Relaxed structures from a DFT study of these cases:
- N on O's site with added H near the interface of amorphous Al2O3 on amorphous InGaZnO4
- N on O's site near the interface of amorphous Al2O3 on amorphous InGaZnO4

They can include metastable forms and reference structures, such as a clean host or a free molecule. Learned potentials proposed many of the starting structures, and made any amorphous part.

A periodic cell (Al52Ga20HIn20NO157Zn20), relaxed in r2SCAN:
271
Lattice="11 0 0 0 11 0 0 0 25.6374" pbc="T T T"
O 7.548 9.477 0.208
O 0.266 9.886 0.184
Ga 8.317 3.737 0.296
In 2.562 3.927 0.493
Zn 6.894 0.247 0.644
Zn 3.532 0.586 0.682
O 5.723 7.164 0.684
In 3.571 7.496 1.026
In 9.395 9.061 0.999
Ga 5.671 5.258 1.075
O 8.966 5.299 1.127
O 1.386 7.706 1.103
O 5.781 3.205 1.175
In 10.954 6.119 1.186
O 3.818 5.383 1.284
O 9.132 2.614 1.537
O 3.341 9.824 1.539
Zn 0.031 2.848 1.604
O 0.427 0.917 1.684
O 3.015 2.196 1.699
Zn 1.47 9.639 1.776
O 0.962 4.42 2.174
O 5.784 0.315 2.312
O 9.652 7.542 2.494
O 8.821 10.512 2.474
Ga 5.808 2.142 2.617
O 6.357 5.474 2.864
Ga 10.401 0.239 3.021
Zn 8.488 5.777 2.993
O 4.253 7.719 3.033
Zn 8.926 2.826 3.441
In 4.317 9.885 3.393
Ga 2.796 2.014 3.508
O 0.466 9.706 3.485
O 1.019 6.681 3.618
O 7.245 2.052 3.748
O 4.562 2.663 3.923
Ga 10.753 7.974 3.914
Zn 4.961 4.674 4.037
Ga 1.358 4.841 3.958
In 6.07 7.288 4.111
In 7.352 10.952 4.064
O 2.969 0.32 4.197
O 9.453 4.472 4.233
Zn 2.821 7.135 4.16
O 6.105 9.329 4.253
O 10.155 1.386 4.411
O 1.582 2.986 4.476
O 3.189 5.227 4.585
O 7.967 6.741 4.848
Zn 1.654 10.145 5.049
O 2.925 8.726 5.224
O 6.132 4.133 5.573
Ga 5.408 2.402 5.661
Zn 10.944 3.213 5.727
O 10.593 8.202 5.713
O 8.5 10.136 5.665
O 6.236 0.797 5.818
O 0.821 5.039 5.846
In 8.275 4.768 5.938
O 5.302 6.875 6.015
In 9.766 0.633 6.352
In 8.583 8.101 6.414
H 4.238 10.676 6.397
In 2.663 4.224 6.532
O 9.256 2.76 6.627
Zn 0.205 6.604 6.747
O 0.859 10.848 6.741
N 3.87 2.502 6.803
In 3.742 7.819 6.95
O 4.447 10.068 7.119
Zn 2.261 1.299 7.243
Zn 5.718 5.421 7.238
O 9.35 6.24 7.307
O 1.087 2.84 7.407
In 6.681 10.688 7.503
O 1.615 7.681 7.661
O 7.336 4.48 7.841
O 3.733 5.521 7.83
O 7.213 8.693 7.837
Ga 0.803 9.35 7.903
O 8.636 0.497 8.119
In 8.108 2.592 8.473
O 6.202 1.744 8.62
Ga 4.495 2.378 8.57
O 10.187 9.115 8.757
O 3.337 0.948 9.05
Zn 8.463 5.576 9
O 4.168 8.269 8.967
Ga 3.964 10.14 9.002
In 0.298 3.171 9.309
O 2.005 9.746 9.308
O 5.942 6.094 9.45
O 5.781 10.332 9.541
Ga 4.262 5.397 9.638
O 0.154 1.139 9.728
O 9.37 3.817 9.65
Zn 2.225 7.742 9.695
In 6.331 8.136 9.654
O 4.442 3.534 10.038
In 9.532 10.92 9.982
O 1.885 4.145 10.098
Ga 10.036 7.933 10.241
Zn 1.828 0.368 10.328
O 8.402 7.053 10.259
Zn 6.295 0.973 10.513
O 0.563 6.988 10.508
O 8.17 1.417 10.583
O 3.307 6.489 10.816
Ga 3.032 3.121 11.244
O 9.802 9.398 11.396
O 2.273 1.536 11.745
O 5.864 8.699 11.696
In 9.134 2.791 11.804
In 1.381 5.476 11.755
O 3.309 9.422 11.849
Zn 7.657 6.278 11.986
Ga 4.312 7.591 11.995
O 5.287 1.236 12.122
O 10.967 3.742 12.102
O 8.148 4.518 12.425
Zn 4.946 10.358 12.443
O 3.041 4.334 12.574
O 10.19 1.144 12.831
O 5.756 6.497 12.766
Ga 1.017 1.323 13.095
O 8.296 7.758 13.236
Ga 9.759 8.934 13.194
Ga 2.255 9.093 13.351
Zn 4.524 5.077 13.461
O 3.241 7.367 13.492
O 0.525 8.25 13.481
Ga 5.951 2.031 13.624
O 7.816 2.17 13.739
O 0.625 5.581 13.73
Ga 6.533 8.171 13.664
Al 10.986 3.978 13.883
O 1.544 10.775 13.912
O 5.901 3.816 13.972
O 6.148 10.007 14.029
Al 7.748 4.075 14.088
O 1.042 2.655 14.329
Al 0.635 6.977 14.733
O 9.517 9.925 14.693
In 9.312 1.031 14.817
O 9.474 3.842 14.826
O 7.463 5.57 15.088
O 3.118 9.235 15.11
O 5.301 1.408 15.284
O 5.707 7.595 15.342
O 4.13 5.699 15.386
Al 3.66 7.515 15.356
Al 6.147 10.856 15.587
O 10.206 7.221 15.696
Al 1.961 10.444 15.658
O 1.992 6.774 15.782
O 3.079 3.399 15.858
Al 5.825 5.719 15.893
Al 1.407 2.542 16.105
Al 2.501 5.052 16.128
Al 8.629 6.488 16.109
O 7.766 0.296 16.178
Al 9.837 8.966 16.194
O 2.251 1.012 16.292
O 10.545 1.872 16.407
Al 4.612 2.728 16.375
O 0.703 4.263 16.387
O 8.183 8.233 16.416
O 0.51 9.648 16.377
Al 9.849 3.569 16.675
O 5.753 4.076 16.76
O 5.528 9.769 16.817
Al 6.505 8.227 16.955
O 8.074 2.776 17.199
O 8.923 5.112 17.217
O 3.952 7.684 17.324
O 6.657 6.372 17.414
Al 7.282 4.282 17.628
Al 7.877 1.122 17.741
O 2.737 10.182 17.706
O 4.323 1.9 17.896
O 2.598 5.217 17.896
Al 4.196 9.326 17.867
Al 2.653 1.055 18.139
O 1.535 2.525 18.103
Al 1.009 9.577 18.084
Al 2.74 6.885 18.356
O 10.281 3.462 18.522
Al 1.126 4.309 18.494
O 10.148 9.066 18.466
O 1.368 7.946 18.581
O 6.494 0.522 18.662
O 9.316 0.776 18.711
Al 10.884 1.77 18.699
O 6.732 8.493 18.737
O 0.092 5.736 18.834
O 0.84 0.169 18.858
Al 9.449 5.018 19.209
Al 7.197 6.776 19.163
O 7.459 4.705 19.342
O 8.932 6.816 19.345
Al 10.682 7.411 19.25
Al 5.123 1.502 19.462
O 4.551 9.347 19.647
Al 9.472 10.269 19.623
Al 6.381 9.967 19.8
O 3.349 0.887 19.878
O 3.457 6.753 19.965
O 1.831 4.252 20.297
O 5.946 6.377 20.364
O 0.418 1.877 20.486
O 5.973 2.792 20.451
O 7.997 10.161 20.512
Al 0.957 0.163 20.732
Al 4.844 7.757 20.748
Al 6.144 4.609 20.784
O 2.072 9.743 20.846
O 5.569 0.345 20.887
O 9.77 4.686 20.935
Al 3.756 10.472 20.944
Al 2.928 5.451 21.024
O 0.107 7.45 20.976
O 10.437 10.308 21.063
Al 1.29 3.012 21.438
O 6.197 8.769 21.476
O 4.356 4.56 21.623
Al 6.582 1.654 21.816
Al 0.059 5.759 21.796
Al 1.667 8.145 21.754
O 3.614 8.234 22.01
O 1.826 6.264 22.147
Al 7.586 9.608 22.14
O 8.251 2.328 22.242
O 7.178 4.839 22.302
Al 8.863 4.181 22.379
O 0.985 0.411 22.548
O 2.674 2.435 22.469
O 0.448 3.975 22.627
O 3.86 10.922 22.752
Al 4.119 3.355 22.902
Al 10.592 10.197 22.86
O 6.98 0.092 23.019
O 9.047 9.054 22.995
O 5.598 2.401 23.12
O 9.779 5.916 23.073
Al 2.457 0.841 23.292
O 0.746 8.807 23.251
O 5.021 6.415 23.636
Al 4.142 7.886 23.625
Al 6.575 5.732 23.716
Al 5.335 10.806 23.739
Al 9.271 7.432 23.75
Al 8.681 1.7 23.861
O 9.975 0.51 24.17
O 9.309 3.526 24.192
O 7.576 7.138 24.199
Al 0.096 3.926 24.315
O 5.346 9.101 24.258
O 4.032 3.454 24.674
O 2.815 8.023 24.738
O 2.151 0.527 24.955
Al 5.698 2.638 25.014
Al 1.029 8.354 24.984
O 6.691 4.577 25.102
O 5.174 0.805 25.212
O 7.483 1.946 25.175
O 0.974 5.137 25.221
O 10.255 7.625 25.216
Al 6.548 8.196 25.201
O 0.593 2.557 25.305
Al 0.434 0.721 25.451

A periodic cell (Al52Ga20HIn20NO157Zn20), relaxed in r2SCAN:
271
Lattice="11 0 0 0 11 0 0 0 25.6374" pbc="T T T"
O 7.565 9.475 0.209
O 0.278 9.898 0.197
Ga 8.323 3.763 0.306
In 2.574 3.951 0.483
Zn 6.929 0.247 0.667
Zn 3.545 0.581 0.695
O 5.719 7.169 0.68
In 9.408 9.067 1.025
Ga 5.684 5.274 1.097
O 8.95 5.34 1.125
In 3.571 7.505 1.059
O 1.382 7.714 1.121
O 5.808 3.216 1.184
In 10.944 6.132 1.184
O 3.83 5.39 1.299
O 3.348 9.807 1.541
O 9.152 2.663 1.552
Zn 0.054 2.869 1.618
O 0.423 0.936 1.691
O 3.022 2.221 1.67
Zn 1.473 9.653 1.802
O 0.957 4.466 2.179
O 5.789 0.29 2.324
O 8.805 10.555 2.444
O 9.648 7.548 2.542
Ga 5.828 2.123 2.607
O 6.372 5.509 2.892
Ga 10.378 0.275 3.029
Zn 8.465 5.815 3.004
O 4.266 7.711 3.072
In 4.303 9.887 3.415
Ga 2.806 2.05 3.479
Zn 8.914 2.867 3.456
O 0.435 9.73 3.488
O 7.262 2.028 3.733
O 1.056 6.723 3.679
O 4.585 2.655 3.901
Zn 4.988 4.654 4.043
Ga 1.383 4.876 3.962
Ga 10.762 7.997 3.955
O 2.924 0.341 4.101
In 7.357 10.926 4.092
In 6.025 7.289 4.23
O 9.412 4.526 4.256
Zn 2.857 7.146 4.253
O 10.165 1.443 4.411
O 1.582 3.015 4.434
O 6.058 9.342 4.367
O 3.212 5.216 4.588
O 7.907 6.789 4.973
Zn 1.627 10.237 5.028
O 2.951 8.844 5.177
O 8.657 10.106 5.547
O 6.118 4.118 5.596
Ga 5.42 2.368 5.657
Zn 10.943 3.214 5.695
O 10.633 8.189 5.762
O 6.374 0.831 5.865
O 0.872 5.025 5.875
In 8.244 4.808 5.967
O 5.095 6.815 6.097
In 9.73 0.67 6.354
In 2.713 4.114 6.485
In 8.617 8.18 6.504
H 4.183 10.995 6.61
N 3.835 2.3 6.709
O 9.269 2.78 6.657
Zn 0.23 6.583 6.749
O 0.826 10.843 6.741
In 3.812 8.151 6.938
O 4.385 10.28 7.239
Zn 2.246 1.24 7.279
O 1.075 2.792 7.355
Zn 5.647 5.405 7.355
O 9.371 6.29 7.357
O 1.694 7.7 7.619
In 6.561 10.819 7.65
O 7.136 8.818 7.841
O 7.354 4.496 7.855
Ga 0.773 9.331 7.874
O 8.562 0.513 8.116
O 3.999 4.636 8.165
In 8.062 2.613 8.475
Ga 4.384 2.685 8.54
O 6.086 1.85 8.617
O 10.127 9.094 8.686
Zn 8.467 5.598 9.009
O 4.172 8.378 8.996
O 3.269 1.068 9.129
In 0.253 3.171 9.212
Ga 3.894 10.249 9.189
O 5.928 6.204 9.251
O 1.939 9.759 9.318
Zn 2.21 7.682 9.611
O 0.009 1.159 9.693
O 9.352 3.835 9.655
In 6.314 8.196 9.675
O 5.721 10.391 9.769
In 9.412 10.927 9.979
O 1.867 3.972 10.107
Ga 4.616 5.284 10.151
Ga 9.994 7.919 10.179
Zn 1.679 0.431 10.261
O 8.325 7.098 10.255
O 4.582 3.376 10.366
O 0.492 6.929 10.41
Zn 6.118 1.258 10.539
O 8.07 1.462 10.579
O 3.196 6.449 10.733
Ga 2.99 3.005 11.299
O 9.789 9.39 11.343
In 1.329 5.406 11.657
O 2.221 1.421 11.775
In 9.116 2.803 11.771
O 3.374 9.373 11.815
O 5.433 5.915 11.932
Zn 7.491 6.261 11.944
Ga 4.256 7.491 11.954
O 5.896 8.502 11.961
O 10.936 3.708 12.107
O 5.231 1.226 12.23
O 8.137 4.543 12.416
Zn 4.99 10.33 12.411
O 2.896 4.253 12.609
O 10.149 1.118 12.821
Ga 0.971 1.282 13.109
Ga 9.805 8.917 13.132
O 8.305 7.738 13.211
Ga 2.296 9.105 13.323
Zn 4.441 4.947 13.417
O 0.562 8.246 13.429
O 3.283 7.342 13.486
Ga 5.949 2.037 13.683
O 0.604 5.581 13.671
O 7.811 2.188 13.762
Ga 6.708 8.443 13.771
Al 10.992 3.974 13.872
O 1.532 10.743 13.927
O 5.903 3.837 14.018
Al 7.765 4.078 14.075
O 6.259 10.2 14.059
O 1.014 2.625 14.334
O 9.505 9.912 14.623
Al 0.654 6.964 14.676
In 9.313 1.038 14.812
O 9.481 3.851 14.826
O 7.475 5.59 15.046
O 3.14 9.232 15.085
O 5.749 7.622 15.217
O 4.16 5.703 15.346
Al 3.678 7.511 15.316
O 5.332 1.454 15.367
O 10.221 7.225 15.642
O 2.006 6.77 15.738
Al 1.978 10.432 15.668
Al 6.189 10.931 15.668
O 3.086 3.406 15.847
Al 5.848 5.695 15.853
Al 1.409 2.539 16.101
Al 2.502 5.058 16.109
Al 8.65 6.487 16.071
Al 9.848 8.968 16.111
O 7.832 0.288 16.225
O 2.256 1.011 16.294
O 10.545 1.873 16.416
Al 4.608 2.759 16.416
O 0.71 4.269 16.37
O 8.196 8.242 16.365
O 0.497 9.656 16.373
Al 9.86 3.576 16.668
O 5.761 4.096 16.782
O 5.539 9.759 16.795
Al 6.523 8.228 16.938
O 8.084 2.779 17.208
O 8.922 5.122 17.195
O 3.982 7.679 17.289
O 6.654 6.404 17.37
Al 7.298 4.28 17.631
O 2.742 10.168 17.677
Al 7.912 1.135 17.777
O 4.31 1.923 17.925
O 2.61 5.227 17.876
Al 4.207 9.32 17.855
Al 2.645 1.052 18.148
O 1.542 2.538 18.097
Al 1 9.579 18.086
Al 2.767 6.89 18.343
O 10.289 3.476 18.518
Al 1.14 4.322 18.491
O 10.181 9.078 18.519
O 6.497 0.528 18.649
O 1.39 7.945 18.56
Al 10.9 1.786 18.707
O 6.758 8.506 18.717
O 9.339 0.794 18.752
O 0.104 5.745 18.829
O 0.874 0.185 18.852
Al 7.208 6.784 19.146
Al 9.463 5.031 19.211
O 7.469 4.724 19.331
O 8.944 6.824 19.33
Al 10.7 7.421 19.254
Al 5.126 1.505 19.474
O 4.563 9.344 19.634
Al 9.486 10.278 19.651
Al 6.392 9.967 19.799
O 3.351 0.875 19.886
O 3.471 6.759 19.957
O 1.847 4.262 20.292
O 5.958 6.385 20.348
O 0.441 1.889 20.487
O 5.992 2.795 20.453
O 8.003 10.173 20.519
Al 0.98 0.174 20.738
Al 6.153 4.617 20.784
Al 4.856 7.759 20.752
O 2.079 9.741 20.845
O 5.578 0.346 20.882
O 9.778 4.699 20.938
Al 2.941 5.461 21.022
O 0.121 7.455 20.979
Al 3.766 10.461 20.954
O 10.453 10.332 21.081
Al 1.308 3.024 21.442
O 6.211 8.773 21.463
O 4.371 4.565 21.614
Al 6.597 1.655 21.825
Al 0.071 5.769 21.804
Al 1.674 8.153 21.764
O 3.629 8.249 22.012
O 1.843 6.272 22.147
Al 7.593 9.615 22.146
O 8.264 2.335 22.251
O 7.187 4.85 22.3
Al 8.872 4.193 22.383
O 2.691 2.45 22.474
O 1.01 0.422 22.552
O 0.461 3.988 22.627
O 3.875 10.932 22.758
Al 4.139 3.369 22.905
Al 10.608 10.214 22.874
O 6.981 0.095 23.018
O 9.057 9.065 22.998
O 5.613 2.409 23.125
O 9.789 5.932 23.077
Al 2.476 0.856 23.303
O 0.757 8.816 23.262
O 5.027 6.419 23.614
Al 4.147 7.889 23.635
Al 6.581 5.74 23.718
Al 9.277 7.446 23.76
Al 5.344 10.814 23.756
Al 8.703 1.722 23.875
O 9.994 0.525 24.174
O 9.32 3.544 24.195
O 7.58 7.147 24.198
Al 0.108 3.937 24.318
O 5.354 9.105 24.26
O 4.052 3.473 24.675
O 2.822 8.019 24.753
O 2.165 0.536 24.964
Al 5.715 2.649 25.023
Al 1.04 8.367 25.001
O 6.697 4.587 25.104
O 5.191 0.815 25.227
O 7.502 1.953 25.185
O 0.98 5.154 25.219
O 10.258 7.64 25.229
Al 6.556 8.202 25.208
O 0.604 2.57 25.308
Al 0.448 0.735 25.466

A periodic cell (Al52Ga20HIn20NO157Zn20, charge +1, net moment 1 μB), relaxed in r2SCAN:
271
Lattice="11 0 0 0 11 0 0 0 25.6374" pbc="T T T"
O 7.592 9.467 0.242
Ga 8.282 3.72 0.314
O 0.282 9.908 0.269
In 2.582 3.941 0.465
Zn 6.924 0.238 0.615
Zn 3.559 0.477 0.621
O 5.716 7.179 0.654
Ga 5.714 5.296 1.077
O 8.998 5.281 1.099
In 10.96 6.125 1.148
In 3.589 7.484 1.066
O 1.401 7.694 1.123
In 9.424 9.065 1.082
O 5.893 3.202 1.163
O 3.856 5.364 1.315
O 3.102 2.167 1.547
O 3.368 9.746 1.536
O 9.041 2.616 1.623
Zn 10.942 2.884 1.629
O 0.425 0.973 1.77
Zn 1.495 9.605 1.844
O 0.932 4.435 2.174
O 5.807 0.235 2.279
Ga 5.756 2.051 2.525
O 9.684 7.501 2.555
O 8.856 10.54 2.55
O 6.433 5.546 2.865
Zn 8.481 5.76 2.955
Ga 10.432 0.279 3.138
O 4.372 7.676 3.092
Ga 2.844 1.993 3.326
In 4.367 9.841 3.392
Zn 8.82 2.801 3.518
O 0.459 9.698 3.514
O 1.132 6.705 3.694
O 7.106 1.978 3.831
O 4.574 2.706 3.803
Ga 1.37 4.858 3.937
O 2.956 0.305 4.02
Zn 5.034 4.658 3.955
Ga 10.795 7.944 3.981
In 7.52 10.842 4.225
O 9.345 4.467 4.265
Zn 2.945 7.1 4.292
In 6.098 7.312 4.324
O 1.683 2.944 4.356
O 10.081 1.429 4.537
O 3.238 5.151 4.537
O 6.073 9.406 4.501
O 7.988 6.883 5.04
Zn 1.693 10.166 5.012
O 3.053 8.823 5.141
H 4.025 1.015 5.495
Ga 5.995 2.353 5.452
O 6.253 4.175 5.5
Zn 0.052 2.928 5.615
O 8.886 9.994 5.591
O 0.854 4.823 5.832
O 10.759 8.052 5.786
In 8.314 4.973 5.981
O 7.013 0.961 6.123
N 4.207 1.812 6.125
O 5.1 6.75 6.128
In 2.792 3.83 6.193
In 9.767 0.502 6.667
Zn 0.373 6.445 6.723
In 8.783 8.176 6.683
O 0.909 10.699 6.724
In 3.973 8.264 6.936
O 9.742 2.592 7.092
O 1.489 2.493 7.174
Zn 2.566 0.843 7.259
O 4.259 10.376 7.334
Zn 5.657 5.299 7.372
O 9.486 6.196 7.39
O 1.842 7.587 7.592
In 6.47 10.774 7.736
O 4.088 4.148 7.753
O 7.443 4.409 7.817
O 7.057 8.736 7.794
Ga 0.856 9.175 7.816
O 8.505 0.361 8.402
In 8.071 2.527 8.537
O 10.163 8.87 8.473
O 6.039 1.838 8.665
Ga 4.397 2.651 8.75
In 0.264 3.047 8.807
Zn 8.585 5.489 9.031
O 3.324 1.132 9.115
O 4.233 8.276 9.056
Ga 3.923 10.154 9.224
O 5.855 6.038 9.26
O 1.991 9.723 9.284
O 0.02 1.072 9.463
Zn 2.268 7.547 9.564
O 9.468 3.81 9.663
In 6.332 8.082 9.651
O 5.721 10.349 9.844
O 1.684 3.941 10.024
Zn 1.667 0.426 10.144
Ga 9.984 7.92 10.074
O 8.312 7.053 10.208
In 9.428 0.173 10.394
O 0.483 6.934 10.377
O 4.47 3.454 10.453
Ga 4.723 5.297 10.468
Zn 6.117 1.189 10.592
O 7.981 1.686 10.647
O 3.206 6.406 10.801
Ga 2.794 3.051 11.262
O 9.76 9.342 11.28
In 1.168 5.372 11.634
O 2.174 1.396 11.687
In 9.173 3.003 11.727
O 3.378 9.375 11.809
Zn 7.548 6.359 12.008
Ga 4.223 7.534 11.992
O 5.9 8.479 11.982
O 5.447 5.943 12.088
O 5.194 1.212 12.249
O 10.999 3.643 12.291
O 8.127 4.626 12.443
Zn 4.987 10.32 12.425
O 10.086 0.989 12.483
O 2.784 4.262 12.612
Ga 0.877 1.238 12.969
Ga 9.805 8.948 13.097
O 8.303 7.791 13.236
Ga 2.272 9.116 13.307
O 0.536 8.278 13.413
Zn 4.339 4.887 13.479
O 3.24 7.369 13.505
O 0.476 5.64 13.633
Ga 5.947 2.021 13.68
O 7.812 2.189 13.726
Ga 6.685 8.456 13.799
O 1.496 10.749 13.866
O 5.877 3.824 14.002
Al 0.049 3.998 14.099
Al 7.73 4.089 14.076
O 6.246 10.213 14.074
O 0.811 2.394 14.35
O 9.507 9.993 14.572
Al 0.612 6.996 14.659
In 9.31 1.106 14.785
O 9.403 3.792 14.856
O 7.448 5.613 15.041
O 3.103 9.258 15.085
O 5.716 7.63 15.23
O 4.119 5.713 15.345
Al 3.627 7.53 15.324
O 5.327 1.469 15.374
O 10.186 7.278 15.633
Al 1.927 10.461 15.614
O 1.961 6.78 15.723
Al 6.179 10.947 15.685
O 3.056 3.402 15.78
Al 5.816 5.733 15.843
O 0.668 4.265 15.994
Al 1.384 2.515 16.071
Al 2.443 5.054 16.064
Al 8.62 6.526 16.065
Al 9.813 9.024 16.069
O 7.828 0.327 16.218
O 2.243 1.008 16.291
O 8.159 8.296 16.329
Al 4.585 2.781 16.397
O 0.462 9.697 16.355
O 10.503 1.88 16.509
Al 9.774 3.576 16.68
O 5.729 4.131 16.77
O 5.512 9.769 16.799
Al 6.502 8.25 16.942
O 8.049 2.823 17.244
O 8.913 5.16 17.189
O 3.941 7.676 17.284
O 6.655 6.422 17.367
Al 7.261 4.341 17.63
O 2.722 10.184 17.699
Al 7.885 1.164 17.779
O 2.5 5.215 17.835
O 4.283 1.961 17.915
Al 4.173 9.322 17.851
O 1.528 2.601 18.036
Al 2.626 1.069 18.134
Al 0.981 9.604 18.067
Al 2.716 6.881 18.328
O 10.31 3.535 18.49
O 1.364 7.966 18.545
O 10.172 9.114 18.529
O 6.466 0.546 18.635
Al 10.868 1.802 18.626
Al 1.15 4.314 18.657
O 6.74 8.522 18.716
O 0.856 0.224 18.817
O 9.304 0.83 18.764
O 0.117 5.764 18.885
Al 9.452 5.069 19.211
Al 7.201 6.81 19.156
O 7.463 4.765 19.332
O 8.94 6.857 19.32
Al 10.693 7.458 19.265
Al 5.106 1.535 19.461
O 4.541 9.356 19.632
Al 9.467 10.31 19.647
Al 6.368 9.987 19.793
O 3.328 0.911 19.876
O 3.447 6.746 19.936
O 1.875 4.249 20.347
O 5.942 6.406 20.349
O 0.437 1.934 20.43
O 5.991 2.818 20.438
O 7.982 10.185 20.506
Al 0.959 0.214 20.704
Al 4.832 7.776 20.74
Al 6.151 4.639 20.786
O 2.058 9.773 20.842
O 5.558 0.371 20.871
O 9.768 4.727 20.937
Al 3.744 10.493 20.932
O 0.106 7.493 20.995
Al 2.945 5.485 21.059
O 10.437 10.373 21.074
Al 1.29 3.001 21.477
O 6.188 8.794 21.461
O 4.377 4.584 21.625
Al 6.604 1.67 21.801
Al 0.051 5.797 21.81
Al 1.661 8.185 21.771
O 3.603 8.24 22.007
Al 7.591 9.616 22.131
O 8.274 2.343 22.235
O 1.817 6.285 22.156
O 7.192 4.86 22.297
Al 8.878 4.196 22.386
O 0.986 0.493 22.517
O 2.69 2.465 22.498
O 0.419 3.969 22.636
O 3.857 10.933 22.745
Al 4.146 3.376 22.901
Al 10.605 10.248 22.864
O 6.991 0.106 22.995
O 9.059 9.078 22.986
O 5.617 2.41 23.108
O 9.79 5.944 23.094
Al 2.459 0.857 23.294
O 0.767 8.873 23.278
O 5.032 6.438 23.604
Al 4.149 7.906 23.63
Al 6.587 5.76 23.708
Al 5.348 10.822 23.707
Al 9.282 7.467 23.765
Al 8.71 1.715 23.854
O 9.999 0.521 24.191
O 9.306 3.535 24.206
O 7.586 7.165 24.197
O 5.367 9.124 24.249
Al 0.09 3.924 24.33
O 4.074 3.486 24.669
O 2.83 8.035 24.758
O 2.13 0.516 24.95
Al 5.718 2.646 24.998
Al 1.051 8.395 25.01
O 6.701 4.606 25.096
O 5.194 0.81 25.19
O 7.503 1.938 25.159
O 1.004 5.134 25.205
O 10.271 7.663 25.235
Al 6.566 8.222 25.202
O 0.562 2.566 25.354
Al 0.439 0.735 25.516
